Calculated properties

Within DD-r2SCAN, W at an interstitial site in 4H-SiC (total magnetization (μB): 1 for q = +1, 0 for q = 0) (remark: such values missed their lab check) is found to have a photon energy of vertical emission on electron capture at charge +1, if radiative of 0.93 eV, a vertical photoionization energy for electron emission from charge state 0 of 1.81 eV, a vertical emission energy for radiative capture of a hole by the defect in charge state 0 of 1.69 eV and a vertical optical transition energy for hole ionization at q = +1 of 2.57 eV. A C-for-O substitution in wurtzite ZnO (charge -1, spin 1/2, about C1 symmetry, nucleus: Zn with 1 C at 1.95 Å and 3 O at 1.98 to 2.04 Å, 1.95 Å from the atom with the most spin) was studied in DD-PBE0 on HSE06 geometries (remark: rough, as it's sensitive to the k-mesh; the isotropic part lacks core polarization), where its a_iso(⁶⁷Zn) equals 27.2 MHz and its axial hyperfine parameter b(⁶⁷Zn) (where A∥ = a + 2b) equals 5.51 MHz. anatase TiO2 with 2 Ge for Ti in 8 formula units (one quasi-random cell, stress-free) was studied in PBEsol (remark: the same calculation in r2SCAN+rVV10 missed its lab check; these methods wrongly put other TiO2 phases below rutile), where its ΔE vs. rutile equals -27.5 meV per formula unit. Within ωB97M-V without VV10//ωB97X-D3(BJ), gaseous SnCl3(SMe) (name: trichloro(methanethiolato)tin) is found to have a magnitude of the dipole moment of 2.58 D.